Calculated properties

Formula  Symmetry  Theory  Remark  Result
OsBr$_{5}$  P-1, triclinic  r2SCAN+rVV10  -  average spin moment per Os atom including induced moments 3 Bohr magnetons
Co2PdRhO6  R3  r2SCAN+U  -  magnetic moment 0.30 Bohr magnetons per atom
PdAu$_{2}$Ga$_{8}$  C2/m, monoclinic  DFT (r2SCAN)  -  ε$_{2}$^inter(0.5 eV) 121; ε$_{2}$^inter(0.75 eV) 79; ε$_{2}$^inter(1 eV) 63; ε$_{2}$^inter(1.25 eV) 45; ε$_{2}$^inter(1.5 eV) 38; ε$_{2}$^inter(2 eV) 23
LaPtAu  C2/m, monoclinic  DFT (r2SCAN)  -  E$_{f}$ -1.02 eV per atom
Ca$_{2}$MnRh$_{4}$Ge$_{3}$  P-4m2, tetragonal  DFT (r2SCAN)  metallic, and in good metals electrons carry most of the heat  B/G 2.92; longitudinal sound velocity 5.04 km/s; transverse sound velocity 2.44 km/s; average sound velocity 2.75 km/s; Debye temperature θ$_{D}$ 313 K; minimal lattice thermal conductivity (k$_{min}$) 0.81 W/(m·K)
C$_{4}$H$_{10}$K$_{2}$O$_{12}$P$_{4}$Zn$_{2}$  P-1, triclinic  r2SCAN+rVV10  -  average K Bader charge 0.89 e; average Zn Bader charge 1.40 e; average H Bader charge 0.18 e; average C Bader charge -0.69 e; average P Bader charge 3.66 e; average O Bader charge -1.52 e
Na$_{2}$CaIrCl$_{8}$  P2/m, monoclinic  r2SCAN+rVV10  -  minimum Ir–Cl interatomic distance 2.31 Å; minimum Ca–Cl interatomic distance 2.60 Å; minimum Na–Cl interatomic distance 2.64 Å
C$_{26}$H$_{26}$Br$_{2}$CuN$_{6}$O$_{2}$S$_{2}$  P-1, triclinic  r2SCAN+rVV10  -  n(C 2p) per atom summed over filled states 2.6; centroid of the occupied C 2p PDOS (E$_{VBM}$ = 0) -5.49 eV; n(O 2p) per atom summed over filled states 4.7; centroid of the occupied O 2p PDOS (E$_{VBM}$ = 0) -4.98 eV; n(S 3p) per atom summed over filled states 3.9; centroid of the occupied S 3p PDOS (E$_{VBM}$ = 0) -2.86 eV
Bi$_{2}$ScGaO$_{6}$  P2$_{1}$/c, monoclinic  DFT (r2SCAN)  -  n-type DOS effective mass 0.81 m₀; effective density of states in the conduction band at 300 K 1.8e+19 cm^-3; CB1–CB2 separation 0.12 eV; hole eff. mass 1.6 m₀; m*$_{DOS}$,h 2.9 m₀; valence-band effective DOS at 300 K 1.3e+20 cm^-3
Sc$_{2}$Fe$_{2}$C$_{3}$  C2/m, monoclinic  DFT (r2SCAN)  -  C$_{11}$ 274 GPa; C$_{12}$ 107 GPa; C$_{13}$ 75.2 GPa; C$_{22}$ 283 GPa; C$_{23}$ 42.1 GPa; C$_{33}$ 338 GPa
CaThCl$_{6}$  R-3, rhombohedral  r2SCAN+rVV10  -  Th quadrupolar coupling constant C$_{Q}$ (absolute value) 232 MHz; max. NQR freq. (Th) 69.7 MHz; V$_{zz}$ at the Cl nucleus 4.71 ×10²¹ V/m²; asymmetry parameter η of the Cl EFG tensor 0.34; Cl quadrupolar coupling constant C$_{Q}$ (absolute value) 9.31 MHz; max. NQR freq. (Cl) 4.74 MHz
TaRuBe  P-62m, hexagonal  DFT (r2SCAN)  -  V$_{zz}$ at the Ta nucleus 13.3 ×10²¹ V/m²; asymmetry parameter η of the Ta EFG tensor 0.03; Ta quadrupolar coupling constant C$_{Q}$ (absolute value) 1022 MHz; max. NQR freq. (Ta) 219 MHz; V$_{zz}$ at the Ru nucleus 8.16 ×10²¹ V/m²; asymmetry parameter η of the Ru EFG tensor 0.67